Simulation summary

PBEsol run on rhombohedral Sc₆InAlN₈ [R3m, No. 160] finished: cell volume per atom = 11 Å3/atom
PBEsol run on rhombohedral NaVCl₆ [R-3, No. 148] (remark: doubtful) finished: static dielectric constant κ = 12
PBEsol run on rhombohedral Ga₃Al₂AsSb₄ [R3m, No. 160], -2.4% strain along [0001], no Poisson relaxation finished: lowest Γ-point phonon frequency excluding acoustic modes (imaginary reported as negative) = 31.77 1/cm
SevenNet-0 (machine-learned potential) run on trigonal SrCaAu₂Ga₂ [P-3m1, No. 164] finished: C44 = 12.91 GPa, ν (Hill average) = 0.355, polycrystalline longitudinal elastic wave velocity v_l = 2.976 km/s, transverse wave speed c_T in a polycrystalline solid = 1.413 km/s, Θ_D (elastic) = 164.2 K
PBEsol run on hR24-tungsten triboride [R-3m, No. 166] finished: cell volume per atom = 9 Å3/atom
PBEsol run on monoclinic HfZr₂N [C2, No. 5], uniaxial [100] strain of -0.5% finished: cell volume per atom = 17 Å3/atom
r²SCAN run on hexagonal Hf₆NiGe₂ [P-62m, No. 189], uniaxial [0001] strain of +0.5% finished: cell volume per atom = 19 Å3/atom
PBEsol run on tetragonal Ba₂Sr₂InGa₃Al₄ [I4mm, No. 107] finished: mean density of states in a window of roughly ±0.4 eV centred on E_F = 0.367 states/eV per atom, Voigt–Reuss–Hill shear modulus = 25.49 GPa, E_VRH = 61.64 GPa, frequency of the highest optical mode at Γ in the computed cell = 261.7 1/cm, ΔE_mix vs. P4mm BaSrGa₂Al₂ and P4mm BaSrIn₂Al₂ = 4.890 meV atom⁻¹, ν (Hill average) = 0.209